Q: What does rev-vdW-DF2//r²SCAN+rVV10 give for GaCl3 adsorbed on a full inhibitor layer of (dimethylamino)trimethylsilane (bound by SiMe3(NMe2) + H* → SiC3H9* + C2H7N; 2.8 per nm²), less one molecule per cell, on amorphous SiO2 surface with an OH density of 4.1 nm⁻² (1.45 nm² supercell) (remark: not checked against measurements; one patch of a glass that a learned potential made; the slab has a lower form)?
A: The molecular ΔE_ads (negative for binding) is -0.86 eV.

Q: What does r²SCAN+rVV10 give for the reaction O-H* + Si2H6 → O-SiH3* + SiH4 on amorphous HfO2 with 6.7 OH per nm² (1.19 nm² cell) (remark: not checked against measurements; one patch of a glass that a learned potential made)?
A: The reaction energy before product desorption, relative to the separated reactants is -1.50 eV, the ΔE, separated reactants → separated products is -1.08 eV and the desorption energy E_des of the gas-phase product is 0.42 eV.

Task: estimate the transition-state theory on optB88-vdW//r²SCAN+rVV10 result for the reaction Ru(PhEt)(Et-chd) → Ru(Et-chd)* + PhEt* (Ru(PhEt)(Et-chd) = (1-ethyl-1,4-cyclohexadiene)(ethylbenzene)ruthenium) on Cu(111) (clean surface) (in-plane cell area 1.48 nm², pressure of the gas 10 Pa) (remark: r2SCAN+rVV10 missed its lab check on sticking probabilities; the saddle may be that of another motion).
Answer: Arrhenius activation energy of the surface reaction starting from the adsorbed state at 250 °C 0.77 eV, log10[k(250 °C)/s⁻¹] for the adsorbed precursor state reacting 5.3, log10(k_−1/s⁻¹) for the reverse step at 250 °C 0.1 and log10 of the forward turnover frequency in s⁻¹ at 250 °C, neglecting the reverse reaction 1.9

Q: What does rev-vdW-DF2//r²SCAN+rVV10 give for MoO2Cl2 adsorbed on a full inhibitor layer of butanethiol (bound by BuSH → C4H9S* + ½ H2; 5.7 per nm²), less one molecule per cell, on Ru(0001) + (2×2)-O_hcp at θ = 1/4 (1.76 nm² supercell) (remark: not checked against measurements; it binds more strongly between the inhibitors; the reference layer relaxed to a lower form)?
A: The molecular ΔE_ads (negative for binding) is -0.49 eV.